{"compound": "Sr2CoTcO6", "space_group": "I4/m", "system": "(100) surface, 5.5 Å film", "method": "DFT-HSE06", "remark": "not the ground state", "CBM depth below vacuum [eV]": 3.5}
{"compound": "PtAu5Zn2", "space_group": "No. 166", "system": "distant pair", "method": "r²SCAN+SOC", "average DOS within approximately ±0.4 eV of the Fermi level [states/eV per atom]": 0.342}
{"compound": "Sr2Sb2O2S3", "space_group": "C2/m", "method": "DFT-HSE06", "average Sb nearest-neighbor distance [angstrom]": 1.948}
{"compound": "Ti5Sn3", "space_group": "No. 193", "system": "Pb-for-Ti substitution (Pb_{Ti}) (8-fold site), 1 out of 20", "method": "DFT-PBEsol", "substitution energy [eV]": 3.0}
{"compound": "Fe3Co2Ni", "space_group": "P3m1", "system": "(11-20) surface, 3.7 Å film", "method": "DFT-r2SCAN", "remark": "not the ground state", "average DOS within approximately ±0.2 eV of the Fermi level [states/eV per atom]": 0.676, "spin polarisation near the Fermi level [%]": -58.21, "highest spin moment of any atom [Bohr magnetons]": 3.187}
{"compound": "SiN2(001) slab", "space_group": "No. 205", "system": "6.7 Å thick film", "method": "TASK", "ionization potential (IP) [eV]": 5.8}
{"compound": "YPd3Au4(100) slab", "space_group": "No. 139", "system": "4.1 Å thick film", "method": "DFT-HSE06", "work function [eV]": 4.5}
{"compound": "Y6AlSb2(10-10) slab", "space_group": "No. 189", "system": "7.1 Å thick film", "method": "DFT-r2SCAN", "mean NN distance [angstrom]": 3.064, "slab thickness d between the centres of the outermost atoms [angstrom]": 5.182, "closest atom–atom distance [angstrom]": 3.024}
{"compound": "In3Ga2P2As3", "space_group": "Cm", "system": "(010) surface, 8.2 Å film", "method": "DFT-HSE06", "theoretical band gap Eg [eV]": 1.8}
{"compound": "Hg2Zn6SeS7", "space_group": "Cm", "system": "close pair", "method": "TM", "remark": "doubtful: it includes the strain energy of another functional's geometry", "energy of the pair relative to the two isolated defects [eV]": 0.079}
{"compound": "IrNi5Zn4(101) slab", "space_group": "No. 123", "system": "10.4 Å thick film", "method": "DFT-PBEsol", "theoretical band gap Eg [eV]": 0.0}
{"compound": "scandium oxyiodide", "system": "freestanding sheet", "method": "r²SCAN+SOC", "CBM depth below vacuum [eV]": 3.7}